| crystal | case | functional | remark | quadrupole coupling C_Q of ⁷¹Ga [MHz] | field-gradient asymmetry η |
|---|---|---|---|---|---|
| amorphous InGaZnO4 | Ga atom (bonded to 4 O; 3.88 Å from the defect) at an O vacancy holding two H (charge +2; as one H on metal and a hydroxyl; the missing O was bonded to 3 In and 1 Zn; nearest metals In at 2.0 Å, In at 2.3 Å, In at 2.4 Å, Zn at 2.4 Å and Zn at 3.0 Å) | r2SCAN meta-GGA | such values missed their lab check; a learned potential made the glass | -9.6 | 0.66 |